According to DFT (r2SCAN), Br1 H2 I1 Sr2 [P4mm] has a unit-cell edge length a of 4.257 angstrom and a lattice parameter c of 8.055 angstrom. At the DFT (r2SCAN) level, Zr2TiZn3 [P4/mmm] shows a unit-cell edge length a of 3.245 angstrom, a lattice parameter c of 9.845 angstrom, a crystal density of 6.830 g cm⁻³, an average nearest-neighbor distance ⟨d_NN⟩ of 2.787 angstrom and a shortest interatomic distance d_min of 2.711 angstrom. According to DFT (r2SCAN), Ge2 Pd3 Pt3 Si1 [P6̄] has a unit-cell edge length a of 6.508 angstrom and a lattice parameter c of 3.702 angstrom. At the DFT (r2SCAN) level, a gallium dopant on an aluminum site (Ga_Al) in Al2 Se4 Zn1 [I4₁/amd] (1 in every 8 substituted) shows a unit-cell edge length a of 7.503 angstrom, a lattice parameter c of 10.60 angstrom, an average of the 6 shortest interatomic distances from the doping site of 2.585 angstrom and a change in cell volume per atom of 0.389 %. According to DFT (r2SCAN), a bismuth dopant on a scandium site (Bi_Sc) in Li1 N4 Nb1 Sc2 [Fmm2] (1 in every 8 substituted) has a unit-cell edge length a of 6.304 angstrom, a b-axis length of 9.155 angstrom, a lattice parameter c of 6.303 angstrom, an average of the 6 shortest interatomic distances from the doping site of 2.385 angstrom and a change in cell volume per atom of 4.034 %. At the DFT (r2SCAN) level, a calcium dopant on a lanthanum site (Ca_La) in La3 Pt4 [R3̄] (1 in every 12 substituted) shows a unit-cell edge length a of 13.91 angstrom, a lattice parameter c of 5.813 angstrom, an average of the 10 shortest interatomic distances from the doping site of 3.174 angstrom and a change in cell volume per atom of -0.820 %. According to DFT-PBEsol, MnCu4ZnAl2 [P4/mmm] has a unit-cell edge length a of 3.908 angstrom and a lattice parameter c of 6.547 angstrom. According to DFT (r2SCAN), Ag3 K1 Se4 Zr1 [P4̄3m] has a unit-cell edge length a of 6.488 angstrom. At the DFT (r2SCAN) level, Li2 Mg1 N2 Zn1 [R3m] shows a unit-cell edge length a of 3.476 angstrom and a lattice parameter c of 16.98 angstrom. At the DFT (r2SCAN) level, Sb substituting for Sn (site 2 of 3) in SnGeTe2 [C2] (1 in 9) shows a unit-cell edge length a of 7.552 angstrom, a b-axis length of 13.73 angstrom, a lattice parameter c of 7.592 angstrom, an average of the 6 shortest interatomic distances from the doping site of 3.181 angstrom and a change in cell volume per atom of -0.519 %. At the DFT-PBEsol level, Co1 Cu1 In1 Sc1 [F4̄3m] shows a unit-cell edge length a of 6.229 angstrom, a crystal density of 7.756 g cm⁻³, an average nearest-neighbor distance ⟨d_NN⟩ of 2.697 angstrom and a shortest interatomic distance d_min of 2.697 angstrom. At the rev-vdW-DF2 level, an arsenic dopant on a sulfur site (As_S) (site 1 of 4) in S4 Te1 Zr1 [Pmn2₁] (1 in every 16 substituted) shows a unit-cell edge length a of 3.728 angstrom, a b-axis length of 6.600 angstrom, a lattice parameter c of 11.64 angstrom, an average of the 3 shortest interatomic distances from the doping site of 2.781 angstrom and a change in cell volume per atom of 0.277 %.